Computed values

transition-state theory on rev-vdW-DF2//r²SCAN+rVV10 predicts that bis(tert-butylimido)bis(dimethylamido)molybdenum adsorbed on a full inhibitor layer of trimethoxy(propyl)silane (bound by Si(nPr)(OMe)3 → SiC5H13O2* + CH2O* + ½ H2; 2.0 per nm²), less one molecule per cell, on bare Mo(110) (1.54 nm² cell, gas at 10 Pa) (remark: not checked against measurements; it binds more strongly between the inhibitors; rates may be too high at low temperature; with estimated vibrations) has a log10 of the equilibrium site occupancy (fraction of sites) by the intact molecule at 250 °C, neglecting reactions of -6.6.
transition-state theory on r²SCAN+rVV10 predicts that bis(ethylcyclopentadienyl)ruthenium adsorbed on a full inhibitor layer of pyrrole (bound by pyrrole → C4H4N* + ½ H2; 3.9 per nm²), less one molecule per cell, on pristine TiN(100) (10 Pa gas pressure, 1.78 nm² cell) (remark: not checked against measurements; the adsorbed precursor has a lower state, perhaps behind a barrier; the inhibitors move aside, over an unknown barrier; with estimated vibrations) has a log10 of the equilibrium site occupancy (fraction of sites) by the intact molecule at 250 °C, neglecting reactions of -4.3.
transition-state theory on ωB97M-V//r²SCAN+rVV10 gives Mo(CO)6 adsorbed on a full inhibitor layer of HCOOH (bound by HCOOH + OH* → CHO2* + H2O; 4.1 per nm²), less one molecule per cell, on non-crystalline SiO2 with 4.1 surface OH groups per square nanometer (10 Pa gas pressure, 1.45 nm² cell) (remark: not checked against measurements; one patch of a glass that a learned potential made; the slab has a lower form; with estimated vibrations) a log10 of the equilibrium site occupancy (fraction of sites) by the intact molecule at 250 °C, neglecting reactions of -4.2.
transition-state theory on rev-vdW-DF2//r²SCAN+rVV10 gives (2,4-dimethylpentadienyl)(ethylcyclopentadienyl)ruthenium adsorbed on a full inhibitor layer of trimethoxy(propyl)silane (bound by Si(nPr)(OMe)3 → SiC6H15O3* + ½ H2; 1.9 per nm²), less one molecule per cell, on bare Ru(0001) (1.57 nm² cell, gas at 10 Pa) (remark: not checked against measurements; with estimated vibrations) a log10 of the equilibrium site occupancy (fraction of sites) by the intact molecule at 250 °C, neglecting reactions of -3.6.
transition-state theory on rev-vdW-DF2//r²SCAN+rVV10 gives WCl5 adsorbed on a full inhibitor layer of acetylacetone (enol) (bound by Hacac + NH2* → C5H7O2* + NH3; 3.4 per nm²) on amorphous Si3N4 with 4.3 NH2 and 4.3 NH per nm² (1.16 nm² cell, gas at 10 Pa) (remark: not checked against measurements; one patch of a glass that a learned potential made; the slab has a lower form; with estimated vibrations) a log10 of the equilibrium site occupancy (fraction of sites) by the intact molecule at 400 °C, neglecting reactions of -3.3.
transition-state theory on r²SCAN+rVV10 gives HfCl4 adsorbed on a full inhibitor layer of CF3COOH (bound by CF3COOH → C2OF3* + O* + ½ H2; 3.4 per nm²) on bare W(110) (1.48 nm² cell, gas at 10 Pa) (remark: not checked against measurements; with estimated vibrations) a log10 of the equilibrium site occupancy (fraction of sites) by the intact molecule at 250 °C, neglecting reactions of -2.6.
transition-state theory on r²SCAN+rVV10 gives tetrakis(dimethylamido)hafnium adsorbed on a full inhibitor layer of acetylacetone (enol) (bound by Hacac + OH* → C5H7O2* + H2O; 3.1 per nm²), less one molecule per cell, on non-crystalline Ta2O5 with 4.7 surface OH groups per square nanometer (10 Pa gas pressure, 1.27 nm² cell) (remark: not checked against measurements; one patch of a glass that a learned potential made; the slab has a lower form; with estimated vibrations) a log10 of the equilibrium site occupancy (fraction of sites) by the intact molecule at 250 °C, neglecting reactions of -14.5.
transition-state theory on rev-vdW-DF2//r²SCAN+rVV10 predicts that MoO2Cl2 adsorbed on a full inhibitor layer of HCOOH (bound by HCOOH + OH* → CHO2* + H2O; 4.5 per nm²) on non-crystalline Al2O3 with 7.2 surface OH groups per square nanometer (10 Pa gas pressure, 1.11 nm² cell) (remark: not checked against measurements; one patch of a glass that a learned potential made; the slab has a lower form; with estimated vibrations) has a log10 of the equilibrium site occupancy (fraction of sites) by the intact molecule at 400 °C, neglecting reactions of -7.7.
transition-state theory on r²SCAN+rVV10 gives pyridine adsorbed on Si(100)-(2×1), with one H on each dimer atom (1.18 nm² cell, gas at 10 Pa) (remark: not checked against measurements) a log10 of the equilibrium site occupancy (fraction of sites) by the intact molecule at 250 °C, neglecting reactions of -9.5.
transition-state theory on r²SCAN+rVV10 predicts that (cyclopentadienyl)tris(dimethylamido)hafnium adsorbed on a full inhibitor layer of pivalic acid (bound by tBuCOOH → C5H9O2* + ½ H2; 3.4 per nm²) on bare Cu(111) (1.48 nm² cell, gas at 10 Pa) (remark: not checked against measurements; with estimated vibrations) has a log10 of the equilibrium site occupancy (fraction of sites) by the intact molecule at 250 °C, neglecting reactions of -10.1.
transition-state theory on optB88-vdW//r²SCAN+rVV10 predicts that hexamethyldisilazane adsorbed on non-crystalline HfO2 with 6.7 surface OH groups per square nanometer (10 Pa gas pressure, 1.19 nm² cell) (remark: not checked against measurements; one patch of a glass that a learned potential made) has a log10 of the equilibrium site occupancy (fraction of sites) by the intact molecule at 250 °C, neglecting reactions of -4.0.
transition-state theory on rev-vdW-DF2//r²SCAN+rVV10 predicts that tricarbonyl(trimethylenemethane)ruthenium adsorbed on a full inhibitor layer of butanethiol (bound by BuSH + OH* → C4H9S* + H2O; 5.6 per nm²), less one molecule per cell, on OH-covered Cu2O(100) (5.6 bridging OH per nm²), a model for native Cu oxide (10 Pa gas pressure, 1.43 nm² cell) (remark: not checked against measurements; with estimated vibrations) has a log10 of the equilibrium site occupancy (fraction of sites) by the intact molecule at 250 °C, neglecting reactions of -9.9.